amorphous In-Zn mixed oxide with a molar In-to-Zn ratio of 2:1, In atom (neighbours O at 2.16, 2.23, 2.24, 2.27 and 2.29 Å; H at 1.86 Å; nearest metal Zn at 3.16 Å; 1.86 Å from the defect) at an O vacancy holding one H (charge +1; as H on metal; the missing O was bonded to 2 In and 2 Zn; nearest metals Zn at 2.2 Å, Zn at 2.3 Å, In at 2.3 Å, In at 2.6 Å and In at 3.0 Å) by HSE06 on r2SCAN geometries (remark: such values missed their lab check, which had only other elements; a learned potential made the glass) => QCC C_Q for In-115 -178 MHz, quadrupolar asymmetry 0.82
amorphous In-Zn mixed oxide with a molar In-to-Zn ratio of 5:1, In atom (bonded to 6 O; 3.15 Å from the defect) at interstitial H (charge -1; as H on metal; nearest metals In at 1.8 Å, Zn at 1.9 Å, In at 2.8 Å, Zn at 2.9 Å and In at 2.9 Å) by r2SCAN meta-GGA (remark: such values missed their lab check, which had only other elements; a learned potential made the glass; usually not the lowest form at this charge) => QCC C_Q for In-115 -350 MHz, quadrupolar asymmetry 0.80
amorphous In-Ga oxide (In:Ga = 2:1), In atom (bonded to 6 O at 2.12 to 2.40 Å), defect-free, quenched sample 8 by LAK on r2SCAN geometries (remark: such values missed their lab check, which had only other elements; a learned potential made the glass) => QCC C_Q for In-115 140 MHz
In-Ga-Zn oxide (amorphous, 10:1:1 metal atomic ratio), In atom (neighbours O at 2.07, 2.12, 2.15 and 2.16 Å; H at 1.89 Å; nearest metal In at 3.30 Å; 1.9 Å from the defect) at an O vacancy holding one H (charge -1; as H on metal; the missing O was bonded to 3 In and 1 Ga; nearest metals In at 1.8 Å, Ga at 1.9 Å, In at 2.4 Å, In at 2.8 Å and In at 3.4 Å) by HSE06 on r2SCAN geometries (remark: such values missed their lab check, which had only other elements; a learned potential made the glass; it may ionize in a larger cell; metals trap two of the electrons, and in HSE06 such forms are almost never as stable as charge +1; the sign means little, as η is near 1) => QCC C_Q for In-115 -241 MHz, quadrupolar asymmetry 0.94
amorphous In-Ga oxide (In:Ga = 3:1), In atom (bonded to 5 O; to 6 O without the defect; 2.63 Å from the defect) at an O vacancy (charge +2; the missing O was bonded to 3 In; nearest metals In at 2.4 Å, In at 2.6 Å, In at 2.8 Å, In at 2.8 Å and Ga at 2.9 Å) by HSE06 on r2SCAN geometries (remark: such values missed their lab check, which had only other elements; a learned potential made the glass) => QCC C_Q for In-115 257 MHz
amorphous In-Ga-Zn oxide (In:Ga:Zn = 3:2:1), In atom (bonded to 5 O at 2.04 to 2.21 Å), defect-free, quenched sample 7 by r2SCAN with semicore states (remark: such values missed their lab check, which had only other elements; a learned potential made the glass) => QCC C_Q for In-115 138 MHz